First-principles data

With r2SCAN+rVV10, we obtain for BrCl<sub>3</sub>Sr<sub>2</sub> in Pn-3m a heat of formation of -2.78 eV/atom.
With r²SCAN, we obtain for the lithium boride Li<sub>5</sub>B<sub>4</sub> in P-3m1 a heat of formation of -0.17 eV/atom.
With HSE, we obtain for the sodium silver fluoride NaAgF<sub>4</sub> in I4/mcm a heat of formation of -1.71 eV/atom.
Calculations on filled beta-cristobalite-type CsN<sub>2</sub>Ta with r²SCAN yield a heat of formation of -1.12 eV/atom.
Calculations on TbB2C2 in P4/mbm with r²SCAN yield a heat of formation of -0.54 eV/atom.
Calculations on Te2ICl in C2/m with HSE06+D3 yield a heat of formation of -0.22 eV/atom.
With BEEF-vdW, we obtain for CaI<sub>2</sub>O<sub>6</sub> in P2<sub>1</sub> a heat of formation of -1.07 eV/atom. When CaI2O6 (P21/c) is measured, the formation enthalpy is -239.6 kcal/mol (298 K).
Calculations on Ga<sub>3</sub>P<sub>2</sub>Si<sub>5</sub> in Pmm2 with r²SCAN yield a heat of formation of -0.17 eV/atom.
With r2SCAN+rVV10, we obtain for beta-F<sub>2</sub>Sn a heat of formation of -2.43 eV/atom. As measured, F2Sn (C2/c) has a formation enthalpy of -648.5 kJ/mol (298.15 K).
Calculations on BrClGe in Pmn2<sub>1</sub> with optB88-vdW yield a heat of formation of -0.77 eV/atom.
Calculations on HgMgO<sub>4</sub>P in P-1 with r2SCAN+rVV10 yield a heat of formation of -2.27 eV/atom.
Calculations on the Ti-Ag-Al compound Ti<sub>2</sub>Ag<sub>2</sub>Al in I4/mmm with r²SCAN yield a heat of formation of -0.17 eV/atom.
With HSE, we obtain for AsCdO<sub>6</sub>Sb in P312 a heat of formation of -1.32 eV/atom.
With vdW-DF3-opt2, we obtain for HHg<sub>2</sub>O<sub>4</sub>P in C2 a heat of formation of -1.32 eV/atom.
Calculations on the strontium gallium thorium oxide SrGa<sub>2</sub>ThO<sub>6</sub> in R3 with r²SCAN yield a heat of formation of -2.88 eV/atom.
With r²SCAN, we obtain for the Cs-Cd-In compound CsCdIn<sub>6</sub> in R-3m a heat of formation of -0.12 eV/atom.
Calculations on the lithium tantalum molybdenum oxide LiTaMoO<sub>6</sub> in P31c with r²SCAN yield a heat of formation of -2.52 eV/atom.
Calculations on LaTcB in P4/nmm with GGA-PBEsol yield a heat of formation of -0.22 eV/atom.
With r²SCAN, we obtain for elpasolite BiF<sub>6</sub>NaRb<sub>2</sub> a heat of formation of -2.83 eV/atom.
With r²SCAN, we obtain for CaCu5-type Cu<sub>5</sub>Sr in P6/mmm a heat of formation of -0.05 eV/atom.
With r²SCAN, we obtain for the potassium rhenium oxide KReO<sub>4</sub> in I4<sub>1</sub>/a a heat of formation of -2.05 eV/atom. Measurements on it find a formation enthalpy of -1098 kJ/mol (tetragonal).
Calculations on the potassium beryllium oxide K<sub>2</sub>Be<sub>2</sub>O<sub>3</sub> in R-3m with r2SCAN+rVV10 yield a heat of formation of -2.30 eV/atom.
Calculations on the calcium cadmium antimonide CaCd<sub>2</sub>Sb<sub>2</sub> in P-3m1 with r²SCAN yield a heat of formation of -0.59 eV/atom.
With GGA-PBEsol, we obtain for the potassium cadmium tin sulfide K<sub>2</sub>CdSnS<sub>4</sub> in C2 a heat of formation of -0.86 eV/atom.